Calculated properties

## Cu2HgSiSSe3 (Cm)
mBJ results
onset of strong absorption (10 per μm): 1.791 eV
reflectance at 589 nm: 25.81 %
refractive index at 589 nm: 2.911
extinction coefficient at 589 nm: 0.631
refractive index at 193 nm: 2.208
extinction coefficient at 193 nm: 1.534

## Mo₃Te₄ (R3̄, #148), ε_[0001] = +2%, uniaxial
PBEsol results
energy relative to the unstrained cell: 1.076 meV/atom
uniaxial stress, positive in tension: 0.730 GPa

## La4Y3AlO12 (P-1), +2.4% biaxial strain in the (100) plane, other dimensions held
evGW@r2SCAN results
calculated band gap: 7.88 eV

## CdMgNSc (R3m, #160)
r2SCAN results
volume: 17.3 Å³/atom

## Mg₂Pd₃Sc (P4/mmm, #123)
r2SCAN results
lowest optical phonon at the zone centre (negative if imaginary): 87.39 cm⁻¹

## Fe4Pd3Ni (I4/mmm), +1.6% biaxial strain in the (001) plane, other dimensions held
PBEsol results
calculated band gap: 0.00 eV

## Sn4CdSe2Te3 (R3m)
HSE06 results
calculated band gap: 0.41 eV

## As₂Ga₆InSb₅ (R3m, #160), (0001)-plane biaxial strain: +1.5%
r2SCAN results
strain normal to the (0001) plane: -0.691 %

## tetragonal CaO₃Ti perovskite
revTPSS results
calculated smallest direct gap: 2.489 eV
measured: CaO3Ti (orthorhombic perovskite, Pnma): smallest direct gap 3.5 eV (Gamma-Gamma, approximate)

## Ag₃Ni₃Sn₂ (P4mm, #99)
PET-OMat-S (machine-learned potential) results
remark: doubtful: it relaxed to a cell whose proportions differ from the given one's by over 8%
volume: 16.1 Å³/atom

## Ga₂LaNi₄Y (P6̄m2, #187), (0001)-plane biaxial strain: +3.6%
PBEsol results
volume: 17.4 Å³/atom

## Sr2CdAg4Ga3 (P-4m2)
PET-OMAD-S (machine-learned potential) results
lowest optical phonon at the zone centre (negative if imaginary): 44.25 cm⁻¹

## hexagonal perovskite BaNiO₃, (0001)-plane biaxial strain: +1%
HSE06 results
remark: doubtful
electron effective mass: 1.40 m_e

## Ag₂As₂S₇ (C2/m, #12), using the Ag₂P₂S₇ cell parameters
PBEsol results
density of states within about 0.4 eV of the Fermi level: 0.539 states/eV per atom

## ScAl3N4 (P-43m)
SCAN results
volume: 11.4 Å³/atom

## Ni₁₃Pd₃ (P6̄m2, #187), under an applied pressure of 10 GPa
PBEsol+DMFT results
largest lasting moment of a d shell in the paramagnet: 0.374 μB
largest instantaneous moment of a d shell: 1.043 μB
mass enhancement of the quasiparticles: 2.323